Simulation summary

crystal & space group & theory & result \\
\hline
Ba1 Ge1 Na2 Te4 & I4̄2m & r²SCAN+rVV10 & nearest neighbours (Ge–Te) 2.61 Å; nearest neighbours (Na–Te) 3.19 Å; nearest neighbours (Ba–Te) 3.50 Å \\
Ba10 Cu1 O20 Ru4 & I4/m & DFT (r2SCAN) & magnetisation 0.24 T; spin polarisation at Fermi level -100 % \\